Computed values

transition-state theory on optB88-vdW//r2SCAN+rVV10 run on bare Ru(0001) surface, reaction HfCpCl3 → Hf(C5H5)Cl2* + Cl* (HfCpCl3 = trichloro(cyclopentadienyl)hafnium) at a full inhibitor layer of butanethiol (bound by BuSH → C4H9S* + ½ H2; 5.7 per nm²), less one molecule per cell,, 1.57 nm² cell, gas at 10 Pa (remark: not checked against measurements; from a constrained structure, not a true saddle; the inhibitors move aside, over an unknown barrier; the top may be a constrained point on the way into the layer; with estimated vibrations) finished: log10 of the rate constant of the reaction from the adsorbed state in s⁻¹ (250 °C) = 1.7
transition-state theory on optB88-vdW//r2SCAN+rVV10 run on amorphous HfO2 film surface with an areal OH density of 6.7/nm², reaction EtSH → SEt* + H* (by S-H scission; EtSH = ethanethiol), 1.19 nm² cell, gas at 10 Pa (remark: r2SCAN+rVV10 missed its lab check on sticking probabilities; one patch of a glass that a learned potential made; other bonds change too; with estimated vibrations) finished: log10 of the rate constant of the reaction from the adsorbed state in s⁻¹ (250 °C) = 8.6
transition-state theory on rev-vdW-DF2//r2SCAN+rVV10 run on bare W(110), reaction [S]* + Mo(NMe2)4 → NMe2* + [S]Mo(NMe2)3* (Mo(NMe2)4 = tetrakis(dimethylamido)molybdenum) at a full inhibitor layer of butanethiol (bound by BuSH → C4H9* + S* + ½ H2; 2.7 per nm²), less one molecule per cell,, 1.48 nm² cell, gas at 10 Pa (remark: not checked against measurements; from a constrained structure, not a true saddle; its electronic state is in doubt; the top may be a constrained point on the way into the layer; with estimated vibrations) finished: log10 of the rate constant of the reaction from the adsorbed state in s⁻¹ (250 °C) = -0.8
transition-state theory on HSE06-D3(BJ)//r2SCAN+rVV10 run on a-Si3N4 surface bearing 4.3 NH2 groups and 4.3 NH groups per nm², reaction ZrCl4 → ZrCl3* + Cl*, 1.16 nm² cell, gas at 10 Pa (remark: r2SCAN+rVV10 missed its lab check on sticking probabilities; its edge-sharing tetrahedra may be unusually reactive; one patch of a glass that a learned potential made; the slab has a lower form; with estimated vibrations) finished: log10 of the rate constant of the reaction from the adsorbed state in s⁻¹ (250 °C) = -0.3